Simulation summary

Crystal  Space group  Case  Theory  Result
Sr2BiI  R-3m, no. 166  -  PET-OMat-S (machine-learned potential)  bulk modulus 19 GPa
V2NbGa2  P4/mbm, no. 127  ε_[110] = -1.6%, uniaxial  DFT-HSE06  density of states within about 0.2 eV of the Fermi level 0.356 states/eV per atom; energy relative to the unstrained cell 2.994 meV/atom; uniaxial stress, positive in tension -4.067 GPa